DFT results

rhombohedral SnMgBr₆ [R-3, no. 148]
functional: SevenNet-0 (machine-learned potential)
cell volume per atom: 31 Å^3/atom

orthorhombic K₂SI₃Br₃ [Fmm2, no. 42]
functional: PBEsol
remark: doubtful
harmonic mean of the directional hole effective masses: 0.696 m₀

monoclinic GeInSbTe₄ [Cm, no. 8], on the lattice of GeBiSbTe4
functional: rev-vdW-DF2
electronic density of states near the Fermi level (within about 0.4 eV): 0.287 states/eV per atom

W2VSnS8 [Imm2], -1.5% biaxial strain in the (010) plane
functional: HSE12s
net spin moment: 0.1 μB per atom

Sc10Bi5Sb3Te2 [Amm2]
functional: MACE-MPA-0 (machine-learned potential)
ΔE_f: -0.9 eV atom⁻¹

trigonal Sn₄HfSe₁₀ [P-3m1, no. 164]
functional: GLLB-SC
theoretical minimum vertical band gap: 1.565 eV

rhombohedral ZnNiCo₂Mg₄ [R-3m, no. 166]
functional: SevenNet-l3i5 (machine-learned potential)
lowest q = 0 optical phonon frequency ν_opt (minus sign if imaginary): 75.24 1/cm

orthorhombic GeClF₃ [Cmc2₁, no. 36], at 3 GPa
functional: LDA
cell volume per atom: 14 Å^3/atom

Ti3Cu2In3 [P-62m], +1.6% biaxial strain in the (0001) plane
functional: HSE06
remark: doubtful
cell volume per atom: 18 Å^3/atom

orthorhombic CdCu₂GeSe₂Te₂ [Fmm2, no. 42]
functional: r²SCAN
electronic density of states near the Fermi level (within about 0.2 eV): 0.028 states/eV per atom

orthorhombic ZnMgPb₂Te₄ [Pmmm, no. 47]
functional: r²SCAN
ΔE_f: -0.4 eV atom⁻¹

monoclinic C₅H₁₂N₂S [P2₁/c, no. 14], at 1 GPa
functional: r2SCAN+D3(BJ)
remark: without LO-TO splitting
highest optical phonon frequency at Γ: 3354 1/cm

orthorhombic FeHf₂Si [Amm2, no. 38]
functional: HSE06
remark: doubtful: the cells may be in different spin or electronic states, so their differences needn't come from the stated change
total-energy difference E − E_Cmcm: 204.6 meV atom⁻¹

ZnCdTe2 [P-4m2], +3% uniaxial strain along [110]
functional: rSCAN
theoretical minimum vertical band gap: 1.238 eV

trigonal Bi₂SrO₆ [P-31m, no. 162], +3% uniaxial strain along [11-20]
functional: evGW0@PBEsol
strong optical absorption onset E_onset at 10 μm⁻¹: 3.514 eV
reflectance at 589 nm: 12.39 %
index of refraction n for 589 nm light: 2.086
k at 589 nm: 0.000
index of refraction n for 193 nm light: 2.023
k at 193 nm: 0.595

tetragonal Pb₄GeS₅ [I4, no. 79]
functional: PBEsol
harmonic mean of the directional hole effective masses: 0.271 m₀

In2Ga3Al2Sb7 [R3m]
functional: SCAN+rVV10
remark: doubtful: it includes the strain energy of another functional's geometry
ΔE_f: -0.1 eV atom⁻¹

tetragonal Fe₂CrCSn [P4/mmm, no. 123]
functional: r²SCAN
ΔE_f: 0.1 eV atom⁻¹

monoclinic ScYTe₄ [C2, no. 5]
functional: r²SCAN
electronic density of states near the Fermi level (within about 0.4 eV): 0.349 states/eV per atom
energy relative to the C2/c ordering: 0.642 meV atom⁻¹

rhombohedral Ni₆Pd [R-3m, no. 166]
functional: r2SCAN-L
electronic density of states near the Fermi level (within about 0.2 eV): 1.442 states/eV per atom
near-E_F spin polarization: -76.70 %
maximum spin magnetic moment on a single atom: 0.738 Bohr magnetons

tetragonal ReTi₈ [I4/mmm, no. 139]
functional: PET-OMat-S (machine-learned potential)
ΔE_f: 0.0 eV atom⁻¹

TaV2C2 [R-3m], -0.8% biaxial strain in the (11-20) plane
functional: PBEsol
electronic density of states near the Fermi level (within about 0.2 eV): 0.512 states/eV per atom
E_strained − E_unstrained: 2.705 meV atom⁻¹
mean in-plane stress (negative in compression): -4.501 GPa

monoclinic MgSbS₂I [C2/m, no. 12]
functional: DD-r2SCANH
theoretical bandgap energy: 2.2 eV

orthorhombic Ag₂GeSiTe₄ [Aem2, no. 39]
functional: HSEsol
theoretical bandgap energy: 0.7 eV